Calculated properties

gaseous AlH2(NH3), name: amminedihydridoaluminium
functional: binary-encounter-Bethe (BEB) theory on G0W0 levels//ωB97X-D3(BJ)
remark: not checked against measurements
electron energy at which the ionization cross section peaks: 54 eV

gaseous SnF(OH)2, name: fluorodihydroxotin
functional: binary-encounter-Bethe (BEB) theory on G0W0 levels//ωB97X-D3(BJ)
remark: not checked against measurements
electron energy at which the ionization cross section peaks: 88 eV

gaseous GaCl3(AsH3), name: (arsine)trichlorogallium
functional: binary-encounter-Bethe (BEB) theory on G0W0 levels//ωB97X-D3(BJ)
remark: not checked against measurements
electron energy at which the ionization cross section peaks: 68 eV

gaseous InMe(NMe2), name: (dimethylamido)(methyl)indium
functional: binary-encounter-Bethe (BEB) theory on G0W0 levels//ωB97X-D3(BJ)
remark: not checked against measurements
electron energy at which the ionization cross section peaks: 72 eV

gaseous P(tBu), name: (tert-butyl)phosphorus
functional: binary-encounter-Bethe (BEB) theory on G0W0 levels//ωB97X-D3(BJ)
remark: not checked against measurements
electron energy at which the ionization cross section peaks: 68 eV

gaseous SiH2=NH, name: silanimine
functional: binary-encounter-Bethe (BEB) theory on G0W0 levels//ωB97X-D3(BJ)
remark: not checked against measurements
electron energy at which the ionization cross section peaks: 66 eV

gaseous AsOF, name: fluorooxoarsenic
functional: binary-encounter-Bethe (BEB) theory on G0W0 levels//ωB97X-D3(BJ)
remark: not checked against measurements
electron energy at which the ionization cross section peaks: 92 eV

gaseous TeMe(NiPr2), name: (diisopropylamido)(methyl)tellurium
functional: binary-encounter-Bethe (BEB) theory on Hartree-Fock orbitals with an ωB97M-V threshold
remark: not checked against measurements
electron energy at which the ionization cross section peaks: 70 eV

gaseous CH3CF=CH2, name: 2-fluoropropene
functional: binary-encounter-Bethe (BEB) theory on G0W0 levels//ωB97X-D3(BJ)
remark: not checked against measurements
electron energy at which the ionization cross section peaks: 84 eV

gaseous GaS, name: gallium monosulfide
functional: binary-encounter-Bethe (BEB) theory on G0W0 levels//ωB97X-D3(BJ)
remark: not checked against measurements
electron energy at which the ionization cross section peaks: 58 eV

gaseous BBr, name: boron monobromide
functional: binary-encounter-Bethe (BEB) theory on G0W0 levels//ωB97X-D3(BJ)
remark: not checked against measurements
electron energy at which the ionization cross section peaks: 62 eV

gaseous InMe(O2CH), name: (formato)(methyl)indium
functional: binary-encounter-Bethe (BEB) theory on G0W0 levels//ωB97X-D3(BJ)
remark: not checked against measurements
electron energy at which the ionization cross section peaks: 83 eV

gaseous SiF3(NEt2), name: (diethylamino)trifluorosilane
functional: binary-encounter-Bethe (BEB) theory on G0W0 levels//ωB97X-D3(BJ)
remark: not checked against measurements
electron energy at which the ionization cross section peaks: 88 eV

gaseous SiHFBr, name: bromofluorosilyl radical
functional: binary-encounter-Bethe (BEB) theory on G0W0 levels//ωB97X-D3(BJ)
remark: not checked against measurements
electron energy at which the ionization cross section peaks: 70 eV

gaseous SnF4, name: tin tetrafluoride
functional: binary-encounter-Bethe (BEB) theory on G0W0 levels//ωB97X-D3(BJ)
remark: not checked against measurements
electron energy at which the ionization cross section peaks: 112 eV

gaseous InH2(SiMe3), name: dihydrido(trimethylsilyl)indium
functional: binary-encounter-Bethe (BEB) theory on G0W0 levels//ωB97X-D3(BJ)
remark: not checked against measurements
electron energy at which the ionization cross section peaks: 68 eV